- RhPt$_8$ (I4/mmm, no. 139), -0.75% [001] uniaxial strain: PBEsol cell volume per atom 14.8 Å³/atom
- Ga2Al4N3As3 (Cm), +2% uniaxial strain along [010]: PBEsol cell volume per atom 16.1 Å³/atom
- W3VN4 (Fmm2): PBEsol cell volume per atom 9.7 Å³/atom
- BaMgPF (P4/nmm, no. 129): SCAN+rVV10 cell volume per atom 21.8 Å³/atom